| crystal | symmetry | case | theory | remark | smallest-magnitude principal Os-189 HFCC [MHz] | principal Os-189 HFCC of intermediate magnitude [MHz] | ¹⁸⁹Os A-tensor principal component (largest in magnitude) [MHz] |
|---|---|---|---|---|---|---|---|
| monoclinic hafnium dioxide | P2_1/c, no. 14 | Os atom occupying a Hf lattice site, charge -3, spin 1/2, about C1 symmetry, nucleus: Os with 4 O at 1.97 to 2.09 Å and 1 Hf at 2.62 Å, part of the defect and with the most spin | HSE06 | transition-metal guests' couplings missed their lab check; this charge is never the stable one; much of the isotropic part may be the PAW potential's error; the PAW potential made test molecules' isotropic parts too large; the orbital term is left out, and may be large; the isotropic part lacks core polarization; in a test radical the isotropic part was over 25% off the all-electron value | -205 | -219 | -436 |